{"compound": "4H-SiC", "space_group": "P63mc", "system": "interstitial Si, 4H polytype, charge +1, spin 1/2, about C1 symmetry, nucleus: C with 5 Si at 1.86 to 2.04 Å, 2.0 Å from the atom with the most spin", "method": "hybrid DFT (HSE06)", "remark": "this charge is never the stable one; probably depends on the cell's size; sensitive to the k-mesh; rough, as it's sensitive to the k-mesh", "A(¹³C) principal value (smallest in magnitude) [MHz]": 67.3, "principal ¹³C hyperfine coupling constant of intermediate magnitude [MHz]": 69.8, "principal ¹³C hyperfine coupling constant of largest magnitude [MHz]": 71.2, "core contribution to A_iso(¹³C) [MHz]": 2.12}